Calculated properties

With PBEsol+DMFT, we obtain for As2Ba3Ni2O12Sr (space group P-4m2, #115) a largest lasting magnetic moment of any d shell in the paramagnetic regime of 0.710 Bohr magnetons, a maximum short-time (τ = 0) d-shell moment of 1.426 Bohr magnetons and a quasiparticle mass enhancement 1/Z of 2.530.
Calculations on AlNbTa (space group P63/mmc, #194) with PBEsol+DMFT yield a largest lasting magnetic moment of any d shell in the paramagnetic regime of 0.094 Bohr magnetons, a maximum short-time (τ = 0) d-shell moment of 1.750 Bohr magnetons and a quasiparticle mass enhancement 1/Z of 1.054.
With PBEsol+DMFT, we obtain for Cu12FeIn3 (space group P4/mmm, #123) a largest lasting magnetic moment of any d shell in the paramagnetic regime of 2.399 Bohr magnetons and a maximum short-time (τ = 0) d-shell moment of 2.619 Bohr magnetons.
Calculations on Ag6Al5Ti (space group Cmmm, #65) (+0.5% biaxial strain in the (001) plane) with PBEsol+DMFT yield a largest lasting magnetic moment of any d shell in the paramagnetic regime of 0.544 Bohr magnetons, a maximum short-time (τ = 0) d-shell moment of 1.756 Bohr magnetons and a quasiparticle mass enhancement 1/Z of 1.256.
With PBEsol+DMFT, we obtain for Ni5PbSi (space group P4/mmm, #123) a largest lasting magnetic moment of any d shell in the paramagnetic regime of 0.039 Bohr magnetons, a maximum short-time (τ = 0) d-shell moment of 0.971 Bohr magnetons and a quasiparticle mass enhancement 1/Z of 1.344.
Calculations on NbNi7 (space group Fm-3m) with PBEsol+DMFT yield a largest lasting magnetic moment of any d shell in the paramagnetic regime of 0.352 Bohr magnetons, a maximum short-time (τ = 0) d-shell moment of 1.742 Bohr magnetons and a quasiparticle mass enhancement 1/Z of 1.771.
With PBEsol+DMFT, we obtain for CCaRu (space group P4/nmm, #129) (at 6 GPa) a largest lasting magnetic moment of any d shell in the paramagnetic regime of 0.000 Bohr magnetons, a maximum short-time (τ = 0) d-shell moment of 1.480 Bohr magnetons and a quasiparticle mass enhancement 1/Z of 1.049.
Calculations on A15 Mo3Sn (space group Pm-3n) with PBEsol+DMFT yield a largest lasting magnetic moment of any d shell in the paramagnetic regime of 0.089 Bohr magnetons, a maximum short-time (τ = 0) d-shell moment of 1.768 Bohr magnetons and a quasiparticle mass enhancement 1/Z of 1.119.